First-principles data

LiRh2Si2 (P4/mbm) by PW91 -> near-Fermi-level density of states (DOS, window half-width ≈ 0.2 eV) 0.239 states/eV per atom
Zn$_3$BN$_3$ (No. 123) by r²SCAN -> near-Fermi-level density of states (DOS, window half-width ≈ 0.2 eV) 0.047 states/eV per atom